Simulation summary

Task: estimate the r²SCAN+rVV10 result for HfCl4 adsorbed on a full inhibitor layer of butanethiol (bound by BuSH + OH* → C4H9S* + H2O; 5.5 per nm²), less one molecule per cell, on hydroxylated wurtzite ZnO(0001) (5.6 bridging OH/nm²) (supercell area of 1.44 nm²) (remark: the polar slab has an unscreened field).
Answer: shortest Cl–Zn distance between the molecule and the surface (Cl in the molecule, Zn in the surface) 2.43 Å, shortest hafnium–sulfur distance, from the molecule to an inhibitor 2.72 Å, shortest Hf–O distance between the molecule and the surface (Hf in the molecule, O in the surface) 2.09 Å, precursor Hf height relative to the top of the undisturbed layer (highest heavy atom) -3.5 Å and Bader charge of the adsorbate -0.15 e